First-principles data

C2 Mn1 O6 Sr1 in No. 2
functional: r²SCAN+U
bulk modulus B<sub>0</sub>: 79 GPa

Cs1 Sc1 Se2 in No. 166
functional: r²SCAN+rVV10
bulk modulus B<sub>0</sub>: 45 GPa

Mg1 Pt1 Sn1 in No. 216
functional: DFT-PBEsol
bulk modulus B<sub>0</sub>: 102 GPa

AgAl4 in R-3m
functional: DFT (r2SCAN)
bulk modulus B<sub>0</sub>: 98 GPa

As1 Bi1 Cs1 Zn1 in No. 139
functional: r²SCAN+rVV10
bulk modulus B<sub>0</sub>: 28 GPa

Be1 Cd1 S2 in No. 122
functional: r²SCAN+rVV10
bulk modulus B<sub>0</sub>: 79 GPa

Cd1 S4 Zn3 in No. 215
functional: DFT (r2SCAN)
bulk modulus B<sub>0</sub>: 73 GPa

B4 Cr1 Fe1 Ni2 in No. 25
functional: DFT (r2SCAN)
bulk modulus B<sub>0</sub>: 269 GPa

MgAl3ON3 in Pmn21
functional: DFT (r2SCAN)
bulk modulus B<sub>0</sub>: 178 GPa

Ag1 Sc1 Se2 in No. 160
functional: DFT (r2SCAN)
bulk modulus B<sub>0</sub>: 63 GPa

calcium polonide in No. 194
functional: DFT (r2SCAN)
bulk modulus B<sub>0</sub>: 35 GPa

Ca2PbSiO4I2 in P-1
functional: r²SCAN+rVV10
bulk modulus B<sub>0</sub>: 40 GPa

β-cuprous chloride
functional: DFT (r2SCAN)
bulk modulus B<sub>0</sub>: 56 GPa
observed: CuCl (sphalerite, F-43m): bulk modulus 39.3 GPa

Ga1 Li1 O6 Ti2 in No. 8
functional: DFT (r2SCAN)
bulk modulus B<sub>0</sub>: 139 GPa

TlPbLaSi3O9 in P-1
functional: DFT (r2SCAN)
bulk modulus B<sub>0</sub>: 52 GPa

B1 Be4 Co1 in No. 160
functional: DFT (r2SCAN)
bulk modulus B<sub>0</sub>: 192 GPa

Co1 K1 Ni2 O6 in No. 15
functional: r²SCAN+U
bulk modulus B<sub>0</sub>: 76 GPa

Ba1 Cs1 O20 Rb5 Si8 in No. 6
functional: DFT (r2SCAN)
bulk modulus B<sub>0</sub>: 38 GPa

CuBe in P63/mmc
functional: DFT (r2SCAN)
bulk modulus B<sub>0</sub>: 148 GPa

Ba2 In1 Li1 Te3 in No. 156
functional: r²SCAN+rVV10
bulk modulus B<sub>0</sub>: 23 GPa

Ge4 Mo1 O11 in No. 2
functional: DFT-PBEsol
bulk modulus B<sub>0</sub>: 180 GPa

Fe3 Mn2 Pd3 in No. 115
functional: DFT (r2SCAN)
bulk modulus B<sub>0</sub>: 154 GPa

Nb3Si in I-4
functional: DFT (r2SCAN)
bulk modulus B<sub>0</sub>: 185 GPa

C1 N1 Ta2 in No. 194
functional: DFT (r2SCAN)
bulk modulus B<sub>0</sub>: 341 GPa